DFT-r2SCAN predicts that Ge substituting for N (site 2 of 2) in Mg3N2 (Ia-3) (1 in 16) has an a of 10.11 angstrom, a doped-site bond distance d<sub>avg</sub>, averaged over the 6 nearest neighbours of 2.476 angstrom and a per-atom volume change ΔV/V<sub>0</sub> of 5.314 %.
N12 predicts that Ta2Ga (I4/mmm) has a N(E) within ~0.4 eV of E<sub>F</sub> of 0.801 states/eV per atom.
DFT-PBEsol gives a N<sub>B</sub> center in AlB2-type TiB<sub>2</sub> (P6/mmm) (1 in 16) a substitution energy of 2.74 eV.
MS0 gives a (010) film of Ba5ZnIn2 (about 7 Å thick (on the ordered crystal's own axes), with La for the outermost Ba) a work function of 2.47 eV.
DFT-HSE06 predicts that the (100) surface of Co3Ni8 (C2/m) (11.3 Å film) has a net magnetic moment μ of 1.13 μ_B/atom.
DFT-PBEsol predicts that Ba<sub>2</sub>IrCuS<sub>5</sub>O (Cm) has a D<sub>calc</sub> of 5.936 g/cc, a mean nearest-neighbour distance of 2.214 angstrom, an a of 7.743 angstrom, a cell length b of 10.39 angstrom, a lattice constant c of 6.041 angstrom and a conventional-cell β of 125.5 °.
MACE-MPA-0 (machine-learned potential) gives the MgPdGa (100) surface (Pnma) (5.8 Å film) a surface formation energy of 0.91 J m⁻².
vdW-DF3-opt1 gives Se substituting for Sb in NaBeSb (P63/mmc) (1 in 8) a substitution energy of -0.26 eV.